DFT results

Q: What does r2SCAN+rVV10//rev-vdW-DF2 give for the CH(a) + O(a) → OH(a) + C(a) step at the molybdenum (110) surface (remark: the same calculation in rev-vdW-DF2 missed its lab check)?
A: The activation barrier with respect to the separately adsorbed reactants is 2.14 eV.

Q: What does r2SCAN+rVV10//rev-vdW-DF2 give for the reaction CCH2CH2CO* + O* → CCHCH2CO* + OH* on Ru(0001) (remark: the same calculation in rev-vdW-DF2 missed its lab check)?
A: The activation barrier with respect to the separately adsorbed reactants is 1.68 eV.

Task: estimate the rev-vdW-DF2 result for the reaction RhCp(CO)2* + O* → RhCp(CO)* + CO2* on Rh(211) (remark: this method missed its lab check; a bond is so stretched that an adsorbate may be little more than its pieces; the saddle is only one stage's, and another may be higher; the barrier may be far too high, as the path may not begin at the reactant's lowest pose; DFT didn't follow the whole path).
Answer: activation barrier with respect to the separately adsorbed reactants 1.56 eV